Compound & Space group & Case & Functional & Remark & Substitution energy [eV] \\
\hline
trigonal GeBi$_{4}$STe$_{6}$ & P$\bar{3}$m1 & Cl$_{Te}$ (site 3 of 3), 1 out of 18 & SevenNet-0 (machine-learned potential) & doubtful: it includes the strain energy of another functional's geometry & -0.86 \\
Cd2SnO4 & Pbam & Li substituting for Cd, 1 in 8 & r2SCAN+rVV10 & - & 0.63 \\